{"formula": "thermal ALD of iridium from cyclopentadienylbis(ethylene)iridium(I) and N₂O on Ir(111)", "case": "doses: 10 Pa for 2 s then 100 Pa for 10 s, with 5 s purges", "xc": "a mean-field microkinetic model on rev-vdW-DF2 (worse than guessing on published processes)", "remark": "this model missed its lab check; the model has no sink for the precursor's carbon, so any that stays limits growth; no growth of Ir, with solid C favoured; that may be false, as this functional puts deposition too far uphill", "net Ir growth per cycle (200 °C) [atoms/nm²]": 0.00}